Calculated properties

* ReNaRb2O4 [I-4]: DFT (r2SCAN) hole effective mass m_h* in the (001) plane 17 mₑ, hole effective mass along c 2.8 mₑ
* alpha-CdCs2I4 [P21/m]: r²SCAN+rVV10 shifted to the HSE06 gap optical absorption edge at 1 μm⁻¹ (direct transitions only) 3.83 eV, computed absorption threshold measured from the band-gap energy 0.06 eV, optical absorption edge at 10 μm⁻¹ (direct transitions only) 4.45 eV, optical absorption coefficient for vertical transitions at a wavelength of 589 nm 0.00 per μm, ideal solar cell efficiency for a 0.5 μm thick absorber with direct absorption only 0.2 %
* Ir2RhTa3 [P4/mmm]: DFT (r2SCAN) ρλ figure of merit along the worst transport axis 8.12 ×10⁻¹⁶ Ω m²
* GaZnAuPd [F-43m]: DFT (r2SCAN) color coordinate L* 73, CIELAB red-green coordinate a* 19, colour coordinate b* 1, metric chroma C*_ab 19
* MgCa4F10 [I4/m]: DFT (r2SCAN) band gap pressure coefficient 64.7 meV/GPa, computed hydrostatic deformation potential of the gap (dE_g/dlnV) -6.10 eV, computed direct band gap deformation potential ∂E_g,dir/∂ln V -6.36 eV, bulk modulus of elasticity 94.2 GPa
* CaNaK2Cl5 [Cmc21]: r²SCAN + spin-orbit coupling electronic band gap at the r2SCAN+SOC level 5.70 eV
* UTl2I4Br2 [C2/m]: r²SCAN+U magnetic moment on the uranium atom 1.98 μB, magnetic moment on the bromine atom -0.04 μB
* Sr5SnSe6 [C2/m]: r²SCAN+rVV10 bulk modulus B 48 GPa
* MnRhSn [P63/mmc]: DFT (r2SCAN) G-modulus 39.5 GPa, Young's modulus 108 GPa, Poisson's ratio (μ) 0.37, mass per unit volume 9.22 g/cm³, bulk modulus of elasticity 138 GPa, elastic anisotropy (universal index) 1.4
* CuPtZrSc [F-43m]: DFT (r2SCAN) mean atomic volume 17.7 Å³/atom
* W3V2Nb [C2/m]: DFT (r2SCAN) ω_p 5.75 eV, square root of the mean-square Fermi velocity 4.98 ×10⁵ m/s, interconnect figure of merit ρλ 8.08 ×10⁻¹⁶ Ω m², plasma frequency along the direction where it is lowest 5.12 eV, max. plasma freq. 6.69 eV, best-axis ρλ 6.06 ×10⁻¹⁶ Ω m²
* AuPd2As [Cmcm]: DFT (r2SCAN) ρλ figure of merit along the worst transport axis 24.0 ×10⁻¹⁶ Ω m²